With DFT-PBEsol, we obtain for monoclinic P21/c ZrO<sub>2</sub> with 3.12% cation-site Ba doping and 1.56% of O sites vacant for charge compensation (in-plane lattice fixed to the polar phase's (111) plane at +2% biaxial strain, most stable orientation of this phase, one Zr<sub>31</sub>BaO<sub>63</sub> special quasirandom structure) (remark: not checked against measurements) an average clamped static dielectric constant of 22.3, a strain-clamped static relative permittivity normal to the film, long axis at about 55° and twofold axis at about 55° to the normal, which lies in the obtuse angle of 23.3, a mean high-frequency relative permittivity of 5.44, a smallest principal static relative permittivity, strain-clamped of 18.7, an intermediate principal static dielectric constant (strain-clamped) of 23.7 and a largest principal low-frequency dielectric constant, clamped (fixed strain) of 24.4.
Calculations on polar orthorhombic (Pca21) ZrO<sub>2</sub> with La on 6.25% of the cation sites and compensating vacancies on 1.56% of the O sites ((111) growth plane, -2% biaxial strain, disorder represented by a single quasi-random Zr<sub>30</sub>La<sub>2</sub>O<sub>63</sub> supercell) with DFT-r2SCAN (remark: not checked against measurements) yield an average clamped static dielectric constant of 26.7, an out-of-plane static dielectric constant at fixed strain of 28.7, a mean high-frequency relative permittivity of 4.98, a static relative permittivity ε<sub>r</sub> along the long axis a at constant strain of 22.2, an ε<sub>b</sub> at fixed strain (static) of 27.0 and an ε<sub>c</sub> at fixed strain (static, polar axis) of 31.0.
With r²SCAN+rVV10, we obtain for HfO<sub>2</sub>, tetragonal, S.G. P42/nmc, 6.25% of cation sites occupied by Si (zero pressure, one Hf<sub>30</sub>Si<sub>2</sub>O<sub>64</sub> SQS) (remark: this method missed its lab check; the tetragonal cell is distorted, and is tetragonal only on average; the cell is held, and may deform if free; functionals disagree widely) an average clamped static dielectric constant of 44.4, a smallest principal static relative permittivity, strain-clamped of 19.0, an intermediate principal static dielectric constant (strain-clamped) of 45.7 and a largest principal low-frequency dielectric constant, clamped (fixed strain) of 68.6.
Calculations on tetragonal (P42/nmc) ZrO2 with Co on 3.12% of the cation sites and compensating vacancies on 1.56% of the O sites (stress-free, one quasi-random Zr31CoO63 cell) with r²SCAN+rVV10 (remark: this method missed its lab check) yield an average clamped static dielectric constant of 47.6, a smallest principal static relative permittivity, strain-clamped of 19.2, an intermediate principal static dielectric constant (strain-clamped) of 59.9 and a largest principal low-frequency dielectric constant, clamped (fixed strain) of 63.8.
Calculations on polar orthorhombic HfO<sub>2</sub> (space group Pca2₁) (film orientation (101), biaxial strain ε = -2%) with DFT (LDA) (remark: not checked against measurements) yield an average clamped static dielectric constant of 20.2, an out-of-plane static dielectric constant at fixed strain of 20.5, a mean high-frequency relative permittivity of 5.18, a static relative permittivity ε<sub>r</sub> along the long axis a at constant strain of 18.5, an ε<sub>b</sub> at fixed strain (static) of 21.3 and an ε<sub>c</sub> at fixed strain (static, polar axis) of 20.7.
Calculations on Si-substituted Pca2₁ Hf<sub>0.5</sub>Zr<sub>0.5</sub>O<sub>2</sub>, 6.25% of cation sites ((111) growth plane, -1% biaxial strain, disorder represented by a single quasi-random Hf<sub>15</sub>Zr<sub>15</sub>Si<sub>2</sub>O<sub>64</sub> supercell) with r²SCAN+rVV10 (remark: not checked against measurements) yield an average clamped static dielectric constant of 25.4, an out-of-plane static dielectric constant at fixed strain of 26.2, a mean high-frequency relative permittivity of 4.80, a static relative permittivity ε<sub>r</sub> along the long axis a at constant strain of 19.2, an ε<sub>b</sub> at fixed strain (static) of 27.1 and an ε<sub>c</sub> at fixed strain (static, polar axis) of 30.0.
Calculations on Sc/F co-doped CaTiO<sub>3</sub> perovskite (1 Sc replacing Ti and 1 F replacing O per 8 f.u.) (minimum-energy configuration among those sampled, fully optimized, P1 symmetry, a ≤ b ≤ c in pseudocubic notation, monodomain, clamped-cell response at 0 K) with DFT-PBEsol (remark: the same calculation in r2SCAN+rVV10 missed its lab check; functionals disagree on how polar it is; the cell is polar, so this may be a frozen ferroelectric's response; r2SCAN+rVV10 overestimates undoped CaTiO3's permittivity) yield a mean static dielectric constant ε<sub>0</sub> of 155, a static relative permittivity along the a axis of 142, a static dielectric constant along b of 220 and a static k value in the c direction of 103.
With DFT (LDA), we obtain for anatase-phase TiO<sub>2</sub> in which 4 Mg and 8 Ta replace Ti atoms in a cell of 12 formula units (most stable configuration found, cell and ions fully relaxed, P-1 symmetry, ideal anatase axes (a ≤ b), single-domain response at fixed strain, T = 0 K) (remark: the same calculation in r2SCAN+rVV10 missed its lab check) a mean static dielectric constant ε<sub>0</sub> of 18.1, a static relative permittivity along the a axis of 19.2, a static dielectric constant along b of 22.5 and a static k value in the c direction of 12.5.
With DFT-r2SCAN, we obtain for tetragonal (P42/nmc) ZrO2 with Sm on 6.25% of the cation sites and compensating vacancies on 1.56% of the O sites (stress-free, one quasi-random Zr30Sm2O63 cell) (remark: the same calculation in r2SCAN+rVV10 missed its lab check) an average clamped static dielectric constant of 48.6, a smallest principal static relative permittivity, strain-clamped of 21.2, an intermediate principal static dielectric constant (strain-clamped) of 61.1 and a largest principal low-frequency dielectric constant, clamped (fixed strain) of 63.4.
With r²SCAN+rVV10 with PBEsol's Born charges and ε∞, we obtain for anatase TiO<sub>2</sub>:Te (3 Te_Ti per 8 f.u.) (P1, one SQS relaxed to σ<sub>ij</sub> = 0, ideal anatase frame with a ≤ b, single domain, 0 K, constant strain) (remark: this method missed its lab check; the anatase cell is partly reconstructed; the cell is polar, so this may be a frozen ferroelectric's response) a mean static dielectric constant ε<sub>0</sub> of 32.7, a static relative permittivity along the a axis of 21.4, a static dielectric constant along b of 28.3 and a static k value in the c direction of 48.4.
Calculations on anatase TiO2 with 1 Ga for Ti and 1 interstitial H in 16 formula units (lowest arrangement found, stress-free, space group P1, the ideal anatase cell's axes a ≤ b, single domain at 0 K and fixed strain) with r²SCAN+rVV10 with PBEsol's Born charges and ε∞ (remark: this method missed its lab check) yield a mean static dielectric constant ε<sub>0</sub> of 44.5, a static relative permittivity along the a axis of 53.6, a static dielectric constant along b of 54.2 and a static k value in the c direction of 25.7.
With DFT-PBEsol, we obtain for polar orthorhombic (Pca21) HfO<sub>2</sub> with Mg on 6.25% of the cation sites and compensating vacancies on 3.12% of the O sites ((001) growth plane, 0% biaxial strain, disorder represented by a single quasi-random Hf<sub>30</sub>Mg<sub>2</sub>O<sub>62</sub> supercell) (remark: not checked against measurements) an average clamped static dielectric constant of 22.0, an out-of-plane static dielectric constant at fixed strain of 23.3, a mean high-frequency relative permittivity of 4.98, a static relative permittivity ε<sub>r</sub> along the long axis a at constant strain of 19.4, an ε<sub>b</sub> at fixed strain (static) of 23.2 and an ε<sub>c</sub> at fixed strain (static, polar axis) of 23.3.
Calculations on polar orthorhombic (Pca21) Hf0.5Zr0.5O2 with Y on 12.5% of the cation sites and Nb on 12.5% of the cation sites (stress-free, one quasi-random Hf12Zr12Y4Nb4O64 cell) with DFT-HSE06 yield an average clamped static dielectric constant of 26.0, a static relative permittivity ε<sub>r</sub> along the long axis a at constant strain of 21.4, an ε<sub>b</sub> at fixed strain (static) of 28.0 and an ε<sub>c</sub> at fixed strain (static, polar axis) of 28.6.
With r²SCAN+rVV10, we obtain for Ti-substituted Pca2₁ HfO<sub>2</sub>, 6.25% of cation sites ((111) growth plane, 0% biaxial strain, disorder represented by a single quasi-random Hf<sub>30</sub>Ti<sub>2</sub>O<sub>64</sub> supercell) (remark: not checked against measurements) an average clamped static dielectric constant of 23.0, an out-of-plane static dielectric constant at fixed strain of 22.8, a mean high-frequency relative permittivity of 4.87, a static relative permittivity ε<sub>r</sub> along the long axis a at constant strain of 20.3, an ε<sub>b</sub> at fixed strain (static) of 25.1 and an ε<sub>c</sub> at fixed strain (static, polar axis) of 23.5.
With DFT-PBEsol, we obtain for polar orthorhombic (Pca21) HfO2 with Y on 6.25% of the cation sites and compensating vacancies on 1.56% of the O sites (stress-free, one quasi-random Hf30Y2O63 cell) an average clamped static dielectric constant of 22.3, a static relative permittivity ε<sub>r</sub> along the long axis a at constant strain of 19.8, an ε<sub>b</sub> at fixed strain (static) of 24.1 and an ε<sub>c</sub> at fixed strain (static, polar axis) of 23.0.
Calculations on tetragonal (P42/nmc) Hf0.5Zr0.5O2 with La on 6.25% of the cation sites, Ti on 3.12% of the cation sites and compensating vacancies on 1.56% of the O sites (stress-free, one quasi-random Zr15Hf14La2TiO63 cell) with DFT-r2SCAN (remark: the same calculation in r2SCAN+rVV10 missed its lab check; the tetragonal cell is distorted, and is tetragonal only on average) yield an average clamped static dielectric constant of 55.5, a smallest principal static relative permittivity, strain-clamped of 21.4, an intermediate principal static dielectric constant (strain-clamped) of 55.6 and a largest principal low-frequency dielectric constant, clamped (fixed strain) of 89.4.
With r²SCAN+rVV10 with PBEsol's Born charges and ε∞, we obtain for Ta-doped rutile TiO<sub>2</sub> (4 Ta on Ti sites and 1 Ti vacancy per 12 formula units) (lowest arrangement found, stress-free, space group Pm, the ideal rutile cell's axes a ≤ b, single domain at 0 K and fixed strain) (remark: this method missed its lab check; the rutile cell can't hold a distortion that may lower it; a very soft mode makes the permittivity uncertain along one axis; functionals disagree on whether it's polar; undoped rutile TiO2 comes out much too soft) a mean static dielectric constant ε<sub>0</sub> of 329, a static relative permittivity along the a axis of 317, a static dielectric constant along b of 325 and a static k value in the c direction of 345.
Calculations on t-phase HfO<sub>2</sub> (P42/nmc) with 6.25% Gd (cation-site basis) and 1.56% compensating O vacancies (O-site basis) (in-plane lattice fixed to the polar phase's (111) plane at -1% biaxial strain, most stable orientation of this phase, one Hf<sub>30</sub>Gd<sub>2</sub>O<sub>63</sub> special quasirandom structure) with DFT-PBEsol (remark: the same calculation in r2SCAN+rVV10 missed its lab check; the tetragonal cell is distorted, and is tetragonal only on average) yield an average clamped static dielectric constant of 32.5, a zero-frequency out-of-plane permittivity, strain-clamped, with the fourfold axis roughly 55° from the film normal of 30.1, a smallest principal static relative permittivity, strain-clamped of 22.2, an intermediate principal static dielectric constant (strain-clamped) of 34.4 and a largest principal low-frequency dielectric constant, clamped (fixed strain) of 40.8.
With DFT-HSE06, we obtain for ZrO<sub>2</sub> in the tetragonal P42/nmc phase with 6.25% gallium and 6.25% vanadium substitution on the cation sublattice (zero pressure, one Zr<sub>28</sub>Ga<sub>2</sub>V<sub>2</sub>O<sub>64</sub> SQS) (remark: the same calculation in r2SCAN+rVV10 missed its lab check; the tetragonal cell is distorted, and is tetragonal only on average) an average clamped static dielectric constant of 33.2, a smallest principal static relative permittivity, strain-clamped of 20.2, an intermediate principal static dielectric constant (strain-clamped) of 36.6 and a largest principal low-frequency dielectric constant, clamped (fixed strain) of 42.8.
With DFT-r2SCAN, we obtain for charge-compensated La/Al co-doped polar orthorhombic ZrO<sub>2</sub> (Pca2_1) with La on 3.12% and Al on 3.12% of cation sites and vacancies on 1.56% of O sites (zero pressure, one Zr<sub>30</sub>LaAlO<sub>63</sub> SQS) an average clamped static dielectric constant of 26.1, a static relative permittivity ε<sub>r</sub> along the long axis a at constant strain of 22.9, an ε<sub>b</sub> at fixed strain (static) of 26.8 and an ε<sub>c</sub> at fixed strain (static, polar axis) of 28.6.
With DFT (LDA), we obtain for t-phase ZrO<sub>2</sub> (P42/nmc) with 6.25% Sr (cation-site basis) and 3.12% compensating O vacancies (O-site basis) (in-plane lattice fixed to the polar phase's (001) plane at -2% biaxial strain, most stable orientation of this phase, one Zr<sub>30</sub>Sr<sub>2</sub>O<sub>62</sub> special quasirandom structure) (remark: the same calculation in r2SCAN+rVV10 missed its lab check) an average clamped static dielectric constant of 33.4, an out-of-plane static dielectric constant (constant strain, c axis in plane) of 40.0, a smallest principal static relative permittivity, strain-clamped of 23.8, an intermediate principal static dielectric constant (strain-clamped) of 33.4 and a largest principal low-frequency dielectric constant, clamped (fixed strain) of 43.0.
Calculations on polar orthorhombic (Pca21) Hf<sub>0.5</sub>Zr<sub>0.5</sub>O<sub>2</sub> with Gd on 6.25% of the cation sites and compensating vacancies on 1.56% of the O sites ((001) growth plane, -2% biaxial strain, disorder represented by a single quasi-random Hf<sub>15</sub>Zr<sub>15</sub>Gd<sub>2</sub>O<sub>63</sub> supercell) with DFT-PBEsol (remark: not checked against measurements) yield an average clamped static dielectric constant of 23.0, an out-of-plane static dielectric constant at fixed strain of 25.4, a mean high-frequency relative permittivity of 5.27, a static relative permittivity ε<sub>r</sub> along the long axis a at constant strain of 19.8, an ε<sub>b</sub> at fixed strain (static) of 23.9 and an ε<sub>c</sub> at fixed strain (static, polar axis) of 25.4.
Calculations on Ti-substituted Pca2₁ HfO<sub>2</sub>, 9.38% of cation sites (zero pressure, one Hf<sub>29</sub>Ti<sub>3</sub>O<sub>64</sub> SQS) with DFT-HSE06 yield an average clamped static dielectric constant of 24.3, a static relative permittivity ε<sub>r</sub> along the long axis a at constant strain of 20.3, an ε<sub>b</sub> at fixed strain (static) of 26.3 and an ε<sub>c</sub> at fixed strain (static, polar axis) of 26.3.
Calculations on polar orthorhombic ZrO<sub>2</sub> (Pca2₁) with N on 3.12% of anion sites, charge-compensated by vacancies on 1.56% of O sites ((111) film under +2% biaxial epitaxial strain, Zr<sub>32</sub>O<sub>61</sub>N<sub>2</sub> cell) with DFT-r2SCAN (remark: not checked against measurements) yield an average clamped static dielectric constant of 28.5, an out-of-plane static dielectric constant at fixed strain of 27.9, a mean high-frequency relative permittivity of 5.11, a static relative permittivity ε<sub>r</sub> along the long axis a at constant strain of 23.0, an ε<sub>b</sub> at fixed strain (static) of 30.3 and an ε<sub>c</sub> at fixed strain (static, polar axis) of 32.1.
Calculations on a SrTiO<sub>3</sub>–BaZrO<sub>3</sub> perovskite superlattice with (001) orientation (2 and 2 cation planes in turn, stress-free, space group Pc, pseudocubic axes a ≤ b, single domain at 0 K and fixed strain) with DFT (LDA) (remark: the same calculation in r2SCAN+rVV10 missed its lab check; the cell is polar, so this may be a frozen ferroelectric's response; omits the quantum motion that keeps real SrTiO3 non-polar) yield a mean static dielectric constant ε<sub>0</sub> of 39.3, an out-of-plane static dielectric constant of 49.6, a static relative permittivity along the a axis of 34.1, a static dielectric constant along b of 34.1 and a static k value in the c direction of 49.6.
Calculations on TiO<sub>2</sub>:Sc,Ta (rutile, 1 Sc_Ti + 1 Ta_Ti in 16 f.u.) (lowest arrangement found, stress-free, space group Fmm2, the ideal rutile cell's axes a ≤ b, single domain at 0 K and fixed strain) with r²SCAN+rVV10 with PBEsol's Born charges and ε∞ (remark: this method missed its lab check; a very soft mode makes the permittivity uncertain along one axis; functionals disagree over twofold along one direction; functionals disagree on how polar it is; the cell is polar, so this may be a frozen ferroelectric's response; its symmetry isn't settled; undoped rutile TiO2 comes out much too soft) yield a mean static dielectric constant ε<sub>0</sub> of 1940, a static relative permittivity along the a axis of 2510, a static dielectric constant along b of 2510 and a static k value in the c direction of 790.
With DFT-PBEsol, we obtain for perovskite KTaO3 ((001) film at +3% biaxial strain, space group Amm2, pseudocubic axes a ≤ b, single domain at 0 K and fixed strain) (remark: the same calculation in r2SCAN+rVV10 missed its lab check; the soft mode is very sensitive to the pseudopotentials) a mean static dielectric constant ε<sub>0</sub> of 28.6, a through-thickness static relative permittivity of 36.7, a static relative permittivity along the a axis of 24.5, a static dielectric constant along b of 24.6 and a static k value in the c direction of 36.7.
Calculations on polar orthorhombic (Pca21) Hf<sub>0.5</sub>Zr<sub>0.5</sub>O<sub>2</sub> with Mg on 3.12% of the cation sites and compensating vacancies on 1.56% of the O sites ((001) growth plane, +1% biaxial strain, disorder represented by a single quasi-random Zr<sub>16</sub>Hf<sub>15</sub>MgO<sub>63</sub> supercell) with DFT (LDA) (remark: not checked against measurements) yield an average clamped static dielectric constant of 23.6, an out-of-plane static dielectric constant at fixed strain of 24.4, a mean high-frequency relative permittivity of 5.25, a static relative permittivity ε<sub>r</sub> along the long axis a at constant strain of 20.6, an ε<sub>b</sub> at fixed strain (static) of 25.8 and an ε<sub>c</sub> at fixed strain (static, polar axis) of 24.4.
Calculations on t-phase Hf<sub>0.5</sub>Zr<sub>0.5</sub>O<sub>2</sub> (P42/nmc) with 3.12% Mn (cation-site basis) and 1.56% compensating O vacancies (O-site basis) (zero pressure, one Zr<sub>16</sub>Hf<sub>15</sub>MnO<sub>63</sub> SQS) with DFT-PBEsol (remark: the same calculation in r2SCAN+rVV10 missed its lab check) yield an average clamped static dielectric constant of 67.7, a smallest principal static relative permittivity, strain-clamped of 20.2, an intermediate principal static dielectric constant (strain-clamped) of 81.2 and a largest principal low-frequency dielectric constant, clamped (fixed strain) of 101.7.
With DFT (LDA), we obtain for anatase TiO2 with 2 Ga for Ti and 1 Mo for Ti in 16 formula units (lowest arrangement found, stress-free, space group P-4m2, the ideal anatase cell's axes a ≤ b, single domain at 0 K and fixed strain) (remark: the same calculation in r2SCAN+rVV10 missed its lab check) a mean static dielectric constant ε<sub>0</sub> of 36.8, a static relative permittivity along the a axis of 43.1, a static dielectric constant along b of 43.1 and a static k value in the c direction of 24.0.
Calculations on Sn-doped rutile TiO<sub>2</sub> (1 Sn replacing Ti in 8 formula units) ((110) film at +2% biaxial strain, space group Cm, the ideal rutile cell's axes a ≤ b, single domain at 0 K and fixed strain) with DFT (LDA) (remark: the same calculation in r2SCAN+rVV10 missed its lab check; the cell is polar, so this may be a frozen ferroelectric's response; undoped rutile TiO2 comes out much too soft) yield a mean static dielectric constant ε<sub>0</sub> of 216, a through-thickness static relative permittivity of 86.9, a static relative permittivity along the a axis of 143, a static dielectric constant along b of 143 and a static k value in the c direction of 360.
With DFT (LDA), we obtain for monoclinic P21/c ZrO<sub>2</sub> with 12.5% cation-site Fe doping and 3.12% of O sites vacant for charge compensation (zero pressure, one Zr<sub>28</sub>Fe<sub>4</sub>O<sub>62</sub> SQS) (remark: the gap is narrow, which makes responses unsure) an average clamped static dielectric constant of 21.3, a smallest principal static relative permittivity, strain-clamped of 17.7, an intermediate principal static dielectric constant (strain-clamped) of 22.3 and a largest principal low-frequency dielectric constant, clamped (fixed strain) of 23.9.